Calculated properties

| crystal | system | theory | remark | net growth per cycle (GPC) of Ir at 100 °C [atoms/nm²] | net growth per cycle (GPC) of Ir at 200 °C [atoms/nm²] |
|---|---|---|---|---|---|
| thermal ALD of iridium from (1,3-butadiene)(cyclopentadienyl)iridium and HCOOH on Ir(100) | doses: 10 Pa for 2 s then 100 Pa for 10 s, with 5 s purges | a mean-field microkinetic model on optB88-vdW//rev-vdW-DF2 (worse than guessing on published processes) | this model missed its lab check; the model has no sink for the precursor's carbon, so any that stays limits growth; no growth of Ir, with solid C favoured; that may be false, as this functional puts deposition too far uphill | 0.00 | 0.00 |